Computed values

formula; system; method; remark; quadrupole coupling constant e²qQ/h of ⁷⁵As [MHz]; site spin magnetisation (Voronoi-cell integration) [electrons]
ZB GaAs; gallium–gallium complex (GaAs–GaAs), charge 0, spin 1, about Cs symmetry, nucleus: As with 4 Ga at 2.44 to 2.46 Å, 4.11 Å from the atom with the most spin, mean of 2 alike; PBEsol on HSE06 geometries; "the ground state is unsure; not a gapped ground state in this method"; 13.6; 0.036